Computed values

## FeRh2In (P4/mmm), -3% uniaxial strain along [100]
r2SCAN meta-GGA results
density of states within about 0.2 eV of the Fermi level: 0.439 states/eV per atom
mean Fermi velocity: 4.262 10⁵ m/s
spin polarisation near the Fermi level: -28.82 %
largest spin moment on one atom: 3.468 μB
energy relative to the unstrained cell: 2.169 meV/atom
uniaxial stress, positive in tension: -3.301 GPa

## ordered ScZr<sub>0.5</sub>Ti<sub>0.5</sub>Cu<sub>4</sub> (I4/mmm, No. 139)
PET-OMat-S (machine-learned potential) results
elastic constant C44: 56.97 GPa
Poisson's ratio (Hill average): 0.332
longitudinal speed of sound in a polycrystal: 4.988 km/s
transverse speed of sound in a polycrystal: 2.504 km/s
elastic Debye temperature: 340.4 K